Calculated properties

Within HSE06 hybrid DFT, interstitial In near the interface of amorphous Al2O3 on amorphous InGa3Zn2O8 (2.8 Å into the amorphous InGa3Zn2O8 from interface 1, bonded to 6 O at charge +3, bonded to 1 Ga + 3 O at charge +1) (remark: one site in one model; shallow levels aren't counted; includes a wider rearrangement of the stack) is found to have a stable charge with the Fermi level at the VBM of amorphous InGa3Zn2O8 of 3 e and a stable charge with the Fermi level at the CBM of amorphous InGa3Zn2O8 of 1 e.